Simulation summary

* NbPtSi (110) [Pnma, #62], film 4.9 angstroms in thickness: EV93 density of states within about 0.2 eV of the Fermi level 0.616 states/eV per atom
* MgCu3Zn2 (10-10) [P6_3/mmc, #194], film 3.6 angstroms in thickness: optPBE-vdW (remark: doubtful) density of states within about 0.2 eV of the Fermi level 0.317 states/eV per atom
* Ta3TiC4 [R-3m], (11-20) surface, 6.2 Å film: DFT-HSE06 density of states within about 0.2 eV of the Fermi level 0.338 states/eV per atom
* HfSbTe [Immm]: DFT-PBEsol density of states within about 0.2 eV of the Fermi level 0.150 states/eV per atom, shear modulus (Hill average) 55.25 GPa, Young's modulus (Hill average) 136.6 GPa, Poisson's ratio (Hill average) 0.236, longitudinal speed of sound in a polycrystal 4.064 km/s, transverse speed of sound in a polycrystal 2.389 km/s
* TiZnBi, (001) film, about 14 Å thick ({001} on the underlying tetragonal axes), with Sb for the outermost Bi: SOGGA density of states within about 0.2 eV of the Fermi level 0.629 states/eV per atom
* Ti2Rh3 (001) [I4/mmm, #139], film 14.9 angstroms in thickness: DFT-PBEsol density of states within about 0.2 eV of the Fermi level 0.664 states/eV per atom
* WPt2Ni2 [C2/m, #12]: optB88-vdW density of states within about 0.2 eV of the Fermi level 0.785 states/eV per atom
* CeTiGe [P4/nmm]: DFT (LDA) density of states within about 0.2 eV of the Fermi level 2.614 states/eV per atom, largest spin moment on one atom 0.000 μB
* Pd3S (100) [Cmcm, #63], film 3.7 angstroms in thickness: v2-sregTM density of states within about 0.2 eV of the Fermi level 1.000 states/eV per atom
* ordered Mg0.8Zn0.2Ag, (110) film, approximately 9 Å thick, with Cd on the outermost Mg sites: HSE12s (remark: doubtful) density of states within about 0.2 eV of the Fermi level 0.252 states/eV per atom
* AuCu5 (100) [Cmmm, #65], film 7.3 angstroms in thickness: r²SCAN+SOC (remark: doubtful: the k-mesh, or the interpolation on it, may be too coarse) density of states within about 0.2 eV of the Fermi level 0.410 states/eV per atom
* Mn2FeAs (110) [F-43m, #216], film 4.0 angstroms in thickness: DFT-PBEsol density of states within about 0.2 eV of the Fermi level 0.907 states/eV per atom, spin polarisation near the Fermi level -20.06 %, largest spin moment on one atom 3.728 μB
* NbNi2Al3 [P4/mmm], (110) surface, 8.1 Å film: DFT-HSE06 density of states within about 0.2 eV of the Fermi level 0.405 states/eV per atom
* TiMo3Ga2C2 (11-20) [P3m1, #156], film 7.6 angstroms in thickness: DFT (LDA) density of states within about 0.2 eV of the Fermi level 0.683 states/eV per atom
* LaNi2Al5 (010) [Immm, #71], film 7.0 angstroms in thickness: DFT-PBEsol density of states within about 0.2 eV of the Fermi level 0.547 states/eV per atom
* BaCaAg2Zn2 [P-3m1], (11-20) surface, 4.7 Å film: DFT-r2SCAN (remark: doubtful) density of states within about 0.2 eV of the Fermi level 0.722 states/eV per atom
* IrCuAl2 (110) [Cmme, #67], film 4.3 angstroms in thickness: rev-vdW-DF2 density of states within about 0.2 eV of the Fermi level 0.571 states/eV per atom
* La5CS4 [I4/m], (110) surface, 12.9 Å film: DFT-PBEsol density of states within about 0.2 eV of the Fermi level 0.435 states/eV per atom
* Nb5Cu [P4/mmm, #123]: GAM density of states within about 0.2 eV of the Fermi level 1.060 states/eV per atom
* Nb2Mo2CN3 [P2/m, #10]: DFT-r2SCAN density of states within about 0.2 eV of the Fermi level 0.256 states/eV per atom
* CuO [I4/m]: WC density of states within about 0.2 eV of the Fermi level 0.551 states/eV per atom
* AuSn2Sb (11-20) [R-3m, #166], film 8.4 angstroms in thickness: r²SCAN+SOC density of states within about 0.2 eV of the Fermi level 0.430 states/eV per atom
* Ba2Cd [I4/mmm]: PBEsol+SOC density of states within about 0.2 eV of the Fermi level 1.031 states/eV per atom, mean Fermi velocity 4.057 10⁵ m/s
* La5P4As, (001) film, about 11 Å thick ({110} on the underlying cubic axes), with Nd for the outermost La: DFT-PBEsol (remark: doubtful) density of states within about 0.2 eV of the Fermi level 1.323 states/eV per atom
* Pt5In (010) [C2/m, #12], film 8.5 angstroms in thickness: r²SCAN-L density of states within about 0.2 eV of the Fermi level 1.212 states/eV per atom
* Zr3TiTe8 [R-3m], sheet, 1 layer: r²SCAN+D3(BJ) (remark: doubtful) density of states within about 0.2 eV of the Fermi level 0.208 states/eV per atom
* RhNiCu2 [C2/m, #12]: BLYP density of states within about 0.2 eV of the Fermi level 1.211 states/eV per atom, mean Fermi velocity 2.730 10⁵ m/s
* ordered HfSe0.5Te1.5 [Pm, #6], sheet, 3-layer: vdW-DF3-opt2 density of states within about 0.2 eV of the Fermi level 0.183 states/eV per atom
* NiAl6 [R-3], (10-10) surface, 10.5 Å film: DFT-r2SCAN density of states within about 0.2 eV of the Fermi level 0.369 states/eV per atom
* HfVO4 (100) [Pmmm, #47], film 7.7 angstroms in thickness: DFT-r2SCAN density of states within about 0.2 eV of the Fermi level 0.128 states/eV per atom, spin polarisation near the Fermi level 100 %, largest spin moment on one atom 1.094 μB
* MnPtCuAl (110) [F-43m, #216], film 6.4 angstroms in thickness: DFT-r2SCAN density of states within about 0.2 eV of the Fermi level 0.355 states/eV per atom, spin polarisation near the Fermi level -8.76 %, largest spin moment on one atom 4.277 μB
* RuCoNi [C2/m], (100) surface, 10.5 Å film: DFT-PBEsol density of states within about 0.2 eV of the Fermi level 1.406 states/eV per atom, spin polarisation near the Fermi level -3.90 %, largest spin moment on one atom 1.226 μB